When a Zn atom (bonded to 4 O; 3.38 Å from the defect) at interstitial H (charge -1; as a hydroxyl; nearest metals Zn at 2.0 Å, Zn at 2.3 Å, Zn at 2.5 Å, Zn at 2.5 Å and Zn at 2.8 Å) in non-crystalline In-Zn oxide of metal composition In:Zn = 1:5 is calculated with HSE06 on r²SCAN geometries (remark: such values missed their lab check; a learned potential made the glass; it may ionize in a larger cell; metals trap two of the electrons, and in HSE06 such forms are almost never as stable as charge +1), the zinc-67 quadrupolar coupling C_Q is 24.7 MHz.
When a Zn atom (bonded to 5 O; to 4 O without the defect; 3.83 Å from the defect) at an O vacancy (charge +2; the missing O was bonded to 4 Zn; nearest metals Zn at 1.6 Å, Zn at 1.9 Å, Zn at 2.2 Å, Zn at 2.5 Å and Zn at 3.1 Å) in non-crystalline Ga-Zn oxide of metal composition Ga:Zn = 1:5 is calculated with LAK on r²SCAN geometries (remark: such values missed their lab check; a learned potential made the glass; includes a lasting rearrangement of the glass; the sign means little, as η is near 1), the zinc-67 quadrupolar coupling C_Q is -16.7 MHz.
When a Zn atom (bonded to 4 O at 1.93 to 1.99 Å) in non-crystalline In–Ga–Zn oxide with [In]:[Ga]:[Zn] = 2:1:3 (defect-free, quenched sample 3) is calculated with r²SCAN (remark: such values missed their lab check; a learned potential made the glass), the zinc-67 quadrupolar coupling C_Q is 25.2 MHz and the quadrupolar asymmetry is 0.25.
We ran LAK on r²SCAN geometries on a Zn atom (with a share of the trapped electrons; neighbours O at 1.92, 1.98 and 2.34 Å; nearest metal Zn at 2.51 Å; 1.62 Å from the defect) at an O vacancy (charge 0; the missing O was bonded to 2 In and 2 Zn; nearest metals Zn at 1.5 Å, Zn at 1.6 Å, In at 2.3 Å, In at 2.6 Å and Zn at 2.9 Å) in non-crystalline In-Zn oxide of metal composition In:Zn = 1:2 (remark: such values missed their lab check; a learned potential made the glass) and found that its zinc-67 quadrupolar coupling C_Q is 33.6 MHz and its quadrupolar asymmetry is 0.38.
We ran HSE06 on r²SCAN geometries on a Zn atom (bonded to 4 O at 1.91 to 2.20 Å) in non-crystalline Ga-Zn oxide of metal composition Ga:Zn = 1:2 (defect-free, quenched sample 3) (remark: such values missed their lab check; a learned potential made the glass) and found that its zinc-67 quadrupolar coupling C_Q is 21.6 MHz.
We ran r²SCAN on a Zn atom (bonded to 4 O; 3.95 Å from the defect) at an O vacancy with one H 4.2 Å away (charge +1; as H on metal; the missing O was bonded to 3 In and 1 Zn; the metals nearest to the vacant site are In at 2.0 Å, In at 2.3 Å, In at 2.5 Å, Zn at 2.6 Å and Zn at 2.6 Å) in non-crystalline In-Zn oxide of metal composition In:Zn = 1:1 (remark: such values missed their lab check; a learned potential made the glass) and found that its zinc-67 quadrupolar coupling C_Q is 33.0 MHz and its quadrupolar asymmetry is 0.20.
We ran LAK on r²SCAN geometries on a Zn atom (neighbours O at 1.93, 2.11, 2.14 and 2.48 Å; H at 1.64 Å; nearest metal Ga at 2.82 Å; 1.64 Å from the defect) at an O vacancy holding two H (charge 0; as two H on metals; the missing O was bonded to 3 In and 1 Zn; nearest metals Zn at 2.3 Å, In at 2.3 Å, In at 2.4 Å, In at 2.5 Å and In at 3.0 Å) in non-crystalline In–Ga–Zn oxide with [In]:[Ga]:[Zn] = 1:3:6 (remark: such values missed their lab check; a learned potential made the glass) and found that its zinc-67 quadrupolar coupling C_Q is 41.0 MHz and its quadrupolar asymmetry is 0.73.
When a Zn atom (bonded to 4 O; to 5 O without the defect; 2.62 Å from the defect) at an O vacancy with one H 2.1 Å away (charge -1; as H on metal; the missing O was bonded to 2 In and 2 Zn; the metals nearest to the vacant site are In at 1.4 Å, Zn at 2.2 Å, Zn at 2.6 Å, Zn at 2.7 Å and In at 2.7 Å) in non-crystalline In–Ga–Zn oxide with [In]:[Ga]:[Zn] = 5:1:6 is calculated with r²SCAN (remark: such values missed their lab check; a learned potential made the glass; the structure isn't a minimum in HSE06; it may ionize in a larger cell; metals trap two of the electrons, and in HSE06 such forms are almost never as stable as charge +1), the zinc-67 quadrupolar coupling C_Q is 36.1 MHz and the quadrupolar asymmetry is 0.22.